oxygen ingress at the (111) face of rhodium, O coverage 1.8 atoms/nm², from the most stable surface site to the most stable subsurface site up to 2.15 Å deep
functional: rev-vdW-DF2 + harmonic transition-state theory
log10 k (k in s⁻¹) at 200 °C: -23.1
log10 k (k in s⁻¹) at 300 °C: -16.8
log10 k (k in s⁻¹) at 400 °C: -12.4